Pt_6 adsorbed on NH-for-N substituted TiN(111) (the next N layer fully replaced by NH), lowest-energy structure found, unreacted with the surface | PBEsol (remark: the same calculation in r2SCAN+rVV10 missed its lab check; a larger cell may hold a lower, longer shape; an idealized termination) | energy per atom above the bulk-metal reference 2.08 eV
the aqueous cleavage of the Si-N bond of Si(OH)3-N(SiH3)2 (a cluster model of silicon nitride) by H3PO4, 3 further explicit waters, etchant at 1 mol/L, associative path | PBE0-D3(BJ)/SMD//B3LYP-D4 (remark: this method missed its lab check; the change with temperature is unreliable; ωB97M-V's Si-N barriers are far below those from measured etch rates) | per-bond log10 TST rate (rate in s⁻¹) for 1 M etchant at T = 80 °C 0.0 | per-bond log10 TST rate (rate in s⁻¹) for 1 M etchant at T = 160 °C 0.2